Simulation summary

Cu₂CdSiTe₂S₂ (No. 5), (110) facet, top layer half a layer of Te, then Cd, from the bulk band edges; r²SCAN; VBM depth below vacuum: 4.95 eV
Eu(BH₄)₂ (No. 60), (010) facet, top layer 2 H, then Eu, from the bulk band edges; r²SCAN; VBM depth below vacuum: 3.36 eV